Calculated properties

The point defect Ta_i in bromellite (BeO) was studied in hybrid DFT (HSE06), where its nearest-neighbour Ta–O distance, charge state +5 equals 1.87 Å, its nearest-neighbour Ta–O distance, charge state -1 equals 1.84 Å, its nearest-neighbour Ta–O distance, charge state -2 equals 1.97 Å, its nearest-neighbour Ta–O distance, charge state -3 equals 2.07 Å and its nearest-neighbour Ta–Be distance, charge state -5 equals 1.94 Å.
Ta on La's site in cubic La2O3 in Ia-3 (on the 24d site with 6 O neighbours at a mean 2.45 Å) was studied in DFT (r2SCAN), where its nearest-neighbour Ta–O distance, charge state +2 equals 1.99 Å and its displacement of Ta from the lattice site in charge state +2 equals 0.03 Å.